DFT results

Na-Li-Ba-Sn compound NaLiBaSn (F-43m) | DFT-r2SCAN | ε2 at 0.5 eV excluding the intraband (Drude) term: 1.0 | ε2 at 0.75 eV excluding the intraband (Drude) term: 16 | ε2 at 1 eV excluding the intraband (Drude) term: 20 | ε2 at 1.25 eV excluding the intraband (Drude) term: 16 | ε2 at 1.5 eV excluding the intraband (Drude) term: 13 | ε2 at 2 eV excluding the intraband (Drude) term: 12
BaPb2HgF8 (Pmmm) | DFT-r2SCAN | Ba 5p orbital occupancy per atom: 5.9 | barium 5p band centre (filled states only, valence band top at zero): -9.59 eV | Pb 6s orbital occupancy per atom: 1.9 | lead 6s band centre (filled states only, valence band top at zero): -4.38 eV | Pb 6p orbital occupancy per atom: 0.7 | lead 6p band centre (filled states only, valence band top at zero): -3.16 eV
Pd-Cu-Au compound Pd5Cu6Au (Immm) | DFT-r2SCAN | N(EF) with SOC: 0.26 per eV per atom
BaCaGeS4 (P21/m) | r2SCAN+rVV10 | formation energy from the elements: -1.66 eV atom⁻¹
RbPuSe4 (rubidium plutonium selenide) (P4/nbm) | r2SCAN+rVV10 shifted to the HSE06 gap | calculated energy difference ΔE (absorption onset minus band gap): 0.08 eV | direct absorption edge (α = 10 μm⁻¹): 2.70 eV | coefficient of direct absorption for 589 nm light: 5.2 per μm | ideal solar cell efficiency η (thickness L = 0.5 μm, direct absorption): 24.4 %
K2NpPu2S6 (potassium neptunium plutonium sulfide) (C2/m) | DFT-HSE06 | calculated energy gap: 1.91 eV
CO5PuTl (P63/mmc) | r2SCAN+U | closest C–O contact distance: 1.28 Å | closest Pu–O contact distance: 1.80 Å | closest Tl–O contact distance: 3.07 Å
Ag-Al compound Ag2Al13 (P-1) | DFT-r2SCAN | ε2 at 0.5 eV excluding the intraband (Drude) term: 218 | ε2 at 0.75 eV excluding the intraband (Drude) term: 106 | ε2 at 1 eV excluding the intraband (Drude) term: 58 | ε2 at 1.25 eV excluding the intraband (Drude) term: 41 | ε2 at 1.5 eV excluding the intraband (Drude) term: 33 | ε2 at 2 eV excluding the intraband (Drude) term: 28